First-principles data

WC gives an isolated sheet of bismuth(III) sulfide (Bi$_{2}$S$_{3}$) (under an in-plane biaxial strain of -1%) an electron affinity of 5.49 eV. PBE+D3 predicts that an isolated sheet of SnMgO$_{2}$ (uniaxial ε = -1.5% along the shortest lattice translation) (remark: doubtful) has an electron affinity of 0.74 eV. HSE03 gives an isolated sheet of HfZrS$_{2}$Se$_{2}$ an electron affinity of 5.04 eV. PBE+D3(BJ) predicts that an isolated sheet of arsenic(III) sulfide (As$_{2}$S$_{3}$) (uniaxial ΔL/L$_{0}$ = +1% along the in-plane direction orthogonal to a shortest lattice vector) has an electron affinity of 3.42 eV. PBE0@PBE gives an isolated sheet of WMoS$_{3}$Se (remark: doubtful) an electron affinity of 3.58 eV. DFT-PBE gives an isolated sheet of SnGeSe$_{2}$ (remark: doubtful) an electron affinity of 3.71 eV. SCAN predicts that a sheet of CdSiCl6 has an electron affinity of 3.68 eV. hybrid DFT (HSE06) predicts that an isolated sheet of ScSbSTe$_{2}$ (remark: doubtful) has an electron affinity of 4.03 eV.